First-principles data

Calculations on the reaction O-H* + O-SiH2(NEt2)* → (O)2SiH2* + HNEt2 (later ligand exchange; following O-H* + SiH2(NEt2)2 → O-SiH2(NEt2)* + HNEt2; the grafted Si is bonded to one O of the surface) on hydroxylated α-cristobalite SiO2(101) (single silanols, 4.9 OH/nm²) (simulation box cross-sectional area: 1.63 nm2) with r²SCAN+rVV10 yield an equilibrium length of the product's newly created Si-O bond of 1.64 angstrom.